{"formula": "scission of SiFI2* into SiI2* and F* on the (011) face of PtSi terminated by Si (axes b < a < c)", "xc": "r²SCAN+rVV10//rev-vdW-DF2", "remark": "not checked against measurements", "reaction energy (each species adsorbed separately) [eV]": -0.41}
{"formula": "clean Ru(0001) surface", "case": "reaction Hhfac → hfac* + H* (by O-H scission; Hhfac = hexafluoroacetylacetone (enol)), 1.01 nm² cell", "xc": "optB88-vdW//r²SCAN+rVV10", "remark": "not checked against measurements", "reaction energy (from the separated reactants to the adsorbed products, with the surface annealed) [eV]": -2.56}
{"formula": "OH-terminated amorphous InGaZnO4 (6.9 OH nm⁻²)", "case": "reaction aniline → NHPh* + H* (by N-H scission), 1.16 nm² cell", "xc": "r²SCAN+rVV10", "remark": "not checked against measurements; one patch of a glass that a learned potential made; the slab has a lower form", "reaction energy (from the separated reactants to the adsorbed products) [eV]": -1.29}
{"formula": "W(110) clean surface", "case": "reaction OMe* + H* → MeOH (ligand's removal by adsorbed hydrogen; following MeOH → OMe* + H*), 1.13 nm² cell", "xc": "RPBE//r²SCAN+rVV10", "remark": "not checked against measurements", "reaction energy (to the separated products) [eV]": 1.49, "reaction energy (to the adsorbed products, before desorption) [eV]": 1.40, "desorption energy of the gaseous product [eV]": 0.08}
{"formula": "reaction BOCH(CH2N(CH3)2)(CH3)* → dmap* + B* on Cu(111)", "case": "dmap: 1-dimethylamino-2-propoxide", "xc": "rev-vdW-DF2", "remark": "not checked against measurements", "reaction energy (each species adsorbed separately) [eV]": 2.03}
{"formula": "the reaction Al(CH3)I2* → Al(CH3)I* + I* on Mo(110)", "xc": "RPBE//rev-vdW-DF2", "remark": "this method puts whole depositions too far uphill; a bond is so stretched that an adsorbate may be little more than its pieces; a pose with a barely broken bond is lower; an adsorbate has partly split", "reaction energy (each species adsorbed separately) [eV]": -0.25}
{"formula": "dissociation of adsorbed cyclo[C(CH2CH3)CH2CH2CH2CH2] into cyclo[C(CH2CH3)CH2CH2CH2CH]* and H* on Ni(111)", "xc": "RPBE//rev-vdW-DF2", "remark": "not checked against measurements", "reaction energy (each species adsorbed separately) [eV]": -0.24}
{"formula": "reaction NbH2Cp2* → NbHCp2* + H* on Si-terminated NbSi2(10-12)", "xc": "rev-vdW-DF2", "remark": "this method puts whole depositions too far uphill", "reaction energy (each species adsorbed separately) [eV]": -0.07}
{"formula": "the reaction Ni(CH2CHCH2)* + H* → Ni* + CH3CHCH2* on Ni-terminated δ-Ni2Si(100) (axes b < a < c)", "xc": "optB88-vdW//rev-vdW-DF2", "remark": "this method puts whole depositions too far uphill", "reaction energy (each species adsorbed separately) [eV]": -0.39}
{"formula": "hydroxylated monoclinic ZrO2 (-111) surface with a bridging OH density of 4.5 nm⁻²", "case": "reaction hexyne → C6H10* (in which its C bonds to the surface's O; hexyne = 3-hexyne), 1.33 nm² cell", "xc": "r²SCAN+rVV10", "remark": "not checked against measurements", "reaction energy (from the separated reactants to the adsorbed products) [eV]": -0.48}
{"formula": "elementary step CCN* → CN* + C* on CoSi2(111) with Si termination", "xc": "optB88-vdW//rev-vdW-DF2", "remark": "not checked against measurements; the surface itself rearranges", "reaction energy (each species adsorbed separately) [eV]": 0.80}
{"formula": "reaction Ni(CH2CHCH2)(Cp)* → Ni(CH2CHCH2)* + (Cp)* on Ni/Si-terminated NiSi(111) precovered with 13.0 Si per nm²", "case": "1.16 nm² cell", "xc": "optB88-vdW//rev-vdW-DF2", "remark": "this method puts whole depositions too far uphill", "reaction energy (each species adsorbed separately) [eV]": -2.10}